crystal; space group; method; result
Hf1 Sn1 Te4; Cmc2_1, #36; r2SCAN+rVV10; "modulus of elasticity in shear 17.5 GPa; elastic modulus 42.9 GPa; Poisson's coefficient ν 0.23; mass density 7.05 g cm⁻³; hydrostatic bulk modulus 23.4 GPa; Ranganathan–Ostoja-Starzewski anisotropy index 0.98"
Co3 In1 Sn5; P6/mmm, #191; r2SCAN; "closest Co–Co contact distance 2.62 Å; minimum Co–Sn interatomic distance 2.62 Å; minimum In–Sn interatomic distance 3.47 Å"